Calculations on a freestanding 0.42 nm thick membrane with (111) surface orientation, made of cubic Ru1 Si1 (Pm-3m, cubic) (5-layer slab, Si-terminated on both sides) with r²SCAN (remark: not checked against measurements) yield an E − E_bulk per atom (0 K, μ of excess atoms set to that of diamond-cubic Si) of 0.586 eV atom⁻¹ and an excess energy normalized by nominal surface area (T = 0 K, extra atoms referred to diamond-phase Si) of 1.59 J m-2.
With r²SCAN, we obtain for interstitial oxygen in an amorphous HfO₂ stack between TaN(001) electrodes (2.1 Å from the terminating plane of the electrode at interface 1, density per area 8.0×10¹³ cm⁻²) (remark: one site in one model; only its sign was checked against measurements) a ΔΦ_B,n (> 0 when the effective work function increases) of -0.04 eV.
Calculations on one Zr atom on free-standing monolayer 1H-MoS2 with two S vacancies, one in each face and as close as they can be with RPBE on r2SCAN+rVV10 geometries (remark: not checked against measurements) yield a penetration barrier through the sheet from the landing site of 4.29 eV.
With rev-vdW-DF2, we obtain for ZnEt2 adsorbed on bare TiN(111), ending in Ti (coverage 0.68 per nm², reacted: split into ZnC2H5 (on Ti), C2H2 (on Ti) and 3 × H (on Ti), 1 Zn-C and 3 C-H bonds opened) (remark: the same calculation in r2SCAN+rVV10 missed its lab check; other products may be lower) a reactive adsorption energy relative to the gas-phase molecule (negative = exothermic) of -6.27 eV.
Calculations on the reaction Si-N + H2 → Si-H + H-N of one molecule with one Si-N bond in amorphous SiCN:H dielectric whose H atomic fraction is 39% (represented by Si₃₆N₂₂C₂₈H₅₄) (at one 1.77 Å bond picked for a low product, with the attacked Si bonded to 1 H, 1 N and 2 C, and the leaving N to 1 H and 2 Si at angles of 114° and 121° to the bond) with transition-state theory on r2SCAN+rVV10 (remark: not checked against measurements; the glass is a bond-switching model; no tunnelling or back reaction) yield a log10 of the frequency factor in s⁻¹ at 25 °C, zero-point term included of 9.0, a base-10 logarithm of the unimolecular rate constant in s⁻¹ for reaction of the pre-reactive complex at 400 °C of -7.9, a log10 of the number of reactions per bond per second at 400 °C when equilibrated with the gas at 1 bar of -10.2, a log10 of the frequency factor in s⁻¹ at 400 °C, zero-point term included of 8.9, a base-10 logarithm of the unimolecular rate constant in s⁻¹ for reaction of the pre-reactive complex at 900 °C of -0.9 and a log10 of the number of reactions per bond per second at 900 °C when equilibrated with the gas at 1 bar of -3.1.
With PBEsol on r2SCAN geometries, we obtain for one impact of a neutral 6.8 eV Xe atom on bare Pt(111) (incident at 45° from the normal, on a line that passes 1.53 Å from Pt at the top and 1.54 Å from Pt at the top, slab at 0 K, at the moment of the greatest force on the projectile) (remark: not checked against measurements; one trajectory, not a mean) a potential energy relative to the slab at rest and the projectile at infinity of 1.95 eV.
With LC-ωPBE-D3(BJ)/SMD//B3LYP-D4, we obtain for the aqueous cleavage of the Ga-O bond of Ga(OH)2(H2O)-OGa(OH)2(H2O) (a cluster model of Ga2O3) by water (helped by NH3) (3 further explicit waters, etchant at 1 mol/L, hydrolysis) (remark: this method missed its lab check; the metal has fewer neighbors than in many solids, so may react far more easily than its film; the metal may hold too few waters; ωB97M-V's barriers on metals are below measured ones; forms with a further bridge, which can be much lower, were left out) a Gibbs energy of activation at 25 °C taken as the largest increase from the reactants or any preceding minimum of 34.0 kJ mol⁻¹ and a lg(k/s⁻¹) per bond from Eyring theory at 25 °C and c(etchant) = 1 mol/L of 6.8.
With HSE, we obtain for wurtzite Al0.75Sc0.25N with Ca on 18.8% of the cation sites and compensating vacancies on 6.25% of the N sites (stress-free, one quasi-random Al27Sc12Ca9N45 cell, single domain) (remark: the same calculation in r2SCAN+rVV10 missed its lab check) a piezoelectric charge constant d33 of 37.4 pm/V, a piezoelectric charge constant d31 of -14.1 pm/V, a piezoelectric charge constant d15 of -2.5 pm/V and a d33,f of a substrate-clamped film along the c axis of 17.78 pm/V.